Computed values

According to LDA (VWN), trigonal ordered PtSSe0.5Te0.5 in P3m1 has a near-Fermi-level density of states (DOS, window half-width ≈ 0.4 eV) of 0.267 states/eV per atom.
According to GGA-PBEsol, monoclinic Ni5Co2Fe in Pm has a near-Fermi-level density of states (DOS, window half-width ≈ 0.4 eV) of 1.148 states/eV per atom, a degree of spin polarisation around EF of -58.23 % and a largest local magnetic moment (spin contribution) of 2.575 μ_B.
At the GGA-PBEsol level, rhombohedral PbZnRh2Li4 in R3m shows a near-Fermi-level density of states (DOS, window half-width ≈ 0.4 eV) of 0.340 states/eV per atom.
At the r2SCAN meta-GGA level, orthorhombic WTaTi2Si4 in Pmm2 shows a near-Fermi-level density of states (DOS, window half-width ≈ 0.4 eV) of 0.421 states/eV per atom.
According to DFT-LDA, a silver-for-copper substitution (AgCu) in rhombohedral CuAl in R-3m (on 1 of 16 sublattice sites) has a near-Fermi-level density of states (DOS, window half-width ≈ 0.4 eV) of 0.310 states/eV per atom.
At the GGA-PBEsol level, monoclinic PbSn2Si in P2_1/m shows a near-Fermi-level density of states (DOS, window half-width ≈ 0.4 eV) of 0.159 states/eV per atom.
At the r2SCAN+rVV10+SOC level, a chlorine-for-sulfur substitution (ClS) (site 3 of 4) in monoclinic NbW2S4Se2 in Cm (12.5% Cl-doped) shows a near-Fermi-level density of states (DOS, window half-width ≈ 0.4 eV) of 0.173 states/eV per atom.
At the r2SCAN meta-GGA level, orthorhombic AlGaNAs in Pmm2 (remark: doubtful: the average over energy may be far from the value at the Fermi level itself, and can even change the other way) shows a near-Fermi-level density of states (DOS, window half-width ≈ 0.4 eV) of 0.081 states/eV per atom.
At the DFT-LDA level, trigonal MoTiS3Se in P3m1 (remark: doubtful) shows a near-Fermi-level density of states (DOS, window half-width ≈ 0.4 eV) of 0.267 states/eV per atom.
At the GGA-PBE level, orthorhombic Zn3AlGa4 in Imm2 shows a near-Fermi-level density of states (DOS, window half-width ≈ 0.4 eV) of 0.289 states/eV per atom and a mixing enthalpy with respect to Aem2 GaAl and Aem2 GaZn of -1.717 meV per atom.
At the PW91 level, a chromium-for-vanadium substitution (Cr_V) in orthorhombic VWC2 in Pmm2 (25% Cr-doped) (remark: doubtful) shows a near-Fermi-level density of states (DOS, window half-width ≈ 0.4 eV) of 0.524 states/eV per atom.
At the GGA-PBE level, a neutral hydrogen interstitial defect (H_i) in monoclinic ordered W0.5Mo0.5Ge0.75Si1.25 in Pm (calculated in a cell of 24 atoms) shows a near-Fermi-level density of states (DOS, window half-width ≈ 0.4 eV) of 0.183 states/eV per atom.
At the GGA-PBEsol level, a neutral native cobalt interstitial (Co_i) in hexagonal Al9AuCoCa in P-6m2 (calculated in a cell of 24 atoms) shows a near-Fermi-level density of states (DOS, window half-width ≈ 0.4 eV) of 0.328 states/eV per atom.
According to WC, a calcium-for-yttrium substitution (CaY) in hexagonal YLa3 in P6_3/mmc (on 1 of 6 sublattice sites) has a near-Fermi-level density of states (DOS, window half-width ≈ 0.4 eV) of 1.720 states/eV per atom.
At the r2SCAN+rVV10 level, a neutral selenium vacancy (Vac_Se) (site 2 of 4) in triclinic CrVP2Se8 in P1 (calculated in a cell of 36 atoms) shows a near-Fermi-level density of states (DOS, window half-width ≈ 0.4 eV) of 0.167 states/eV per atom, a degree of spin polarisation around EF of 91.14 %, a total magnetic moment per cell of 15 μ_B and a largest local magnetic moment (spin contribution) of 2.987 μ_B.
According to GGA-PBEsol, ThRh2Si2 in I4/mmm has a near-Fermi-level density of states (DOS, window half-width ≈ 0.4 eV) of 0.518 states/eV per atom.
According to GGA-PBE, a neutral carbon vacancy (VC) (next to 4 Mo and 2 W) in tetragonal MoWC in I-4m2 (calculated in a cell of 30 atoms) has a near-Fermi-level density of states (DOS, window half-width ≈ 0.4 eV) of 0.483 states/eV per atom.
At the GGA-PBEsol level, tetragonal ZnFeNa2As2 in P-4m2 (remark: not the ground state) shows a near-Fermi-level density of states (DOS, window half-width ≈ 0.4 eV) of 0.621 states/eV per atom, a degree of spin polarisation around EF of -62.30 % and a largest local magnetic moment (spin contribution) of 2.613 μ_B.
At the GGA-PBEsol level, an arsenic-for-silicon substitution (AsSi) (site 2 of 7) in monoclinic Sn5Si7 in Cm (4.76% As-doped) (remark: doubtful) shows a near-Fermi-level density of states (DOS, window half-width ≈ 0.4 eV) of 0.146 states/eV per atom.
At the vdW-DF-C09 level, tetragonal Al6NbTi in P4/mmm shows a near-Fermi-level density of states (DOS, window half-width ≈ 0.4 eV) of 0.327 states/eV per atom.
According to r2SCAN+rVV10, a chlorine-for-tellurium substitution (ClTe) (next to 3 Sc) in rhombohedral ScSbSeTe2 in R3m (25% Cl-doped) has a near-Fermi-level density of states (DOS, window half-width ≈ 0.4 eV) of 0.453 states/eV per atom.
According to GGA-PBEsol, cubic AgNi3 in Pm-3m has a near-Fermi-level density of states (DOS, window half-width ≈ 0.4 eV) of 1.375 states/eV per atom, a degree of spin polarisation around EF of -57.74 %, a Hill-averaged shear modulus GH of 79.34 GPa, a modulus of elasticity (Hill average) of 208.8 GPa, a highest Gamma-point phonon wavenumber of the calculated cell of 268.4 cm^-1 and a largest local magnetic moment (spin contribution) of 0.510 μ_B.
According to GGA-PBE, a palladium-for-silver substitution (PdAg) in hexagonal AlAg in P-6m2 (12.5% Pd-doped) has a near-Fermi-level density of states (DOS, window half-width ≈ 0.4 eV) of 0.267 states/eV per atom.
At the revTPSS level, triclinic MoNbGe2Si2 in P1 shows a near-Fermi-level density of states (DOS, window half-width ≈ 0.4 eV) of 0.299 states/eV per atom.